Calculated properties

r2SCAN with HSE06 band edges run on rock-salt CaO (Fm-3m, cubic), Ca-site Li (remark: further charges may be stable) finished: number of unpaired electrons per defect of charge 0 = 1, number of unpaired electrons per defect of charge -1 = 0.00
r2SCAN run on orthorhombic UReC2(111) surface (Pnma, orthorhombic), terminated by C (out of UC), with U, Re, C, Re, U (out of UC) and 4 C beneath finished: vacuum work function = 3.59 eV
HSE06 run on zinc-blende GaAs, Ga-site Mg complexed with As-site Se (remark: shallow levels aren't counted) finished: only thermodynamically stable charge state = 0 e
HSE06 run on BaAl2Sb2O7 (R32), Sb on Al's site (remark: further charges may be stable) finished: trap level Et − Ev (2+/+) = 1.27 eV, trap depth Ec − Et (2+/+) = 3.17 eV, trap level Et − Ev (+/0) = 1.57 eV, trap depth Ec − Et (+/0) = 2.88 eV
r2SCAN run on Sr5(PO4)3F (P63/m), (10-11) surface, ending in half a plane of O over Sr, half a plane of O and O finished: E_surf = 0.82 J m-2
r2SCAN run on BaNb8O14 (Pbam), neutral Nb vacancy, site 8i at 0.12 0.58 0.23, Nb-rich finished: ΔEf = 3.77 eV
r2SCAN run on orthorhombic Ca5MoN5(010) surface (Pbcm, orthorhombic), N-terminated, with N and 2 Ca beneath finished: out-of-plane displacement of outer nitrogen atoms (positive away from the slab centre) = -0.17 Å
HSE06 run on monoclinic Ca2CrSbO6(010) surface (P21/c, monoclinic), terminated by 2 O, with Ca beneath, from the bulk band edges finished: E_vac − E_VBM = 6.88 eV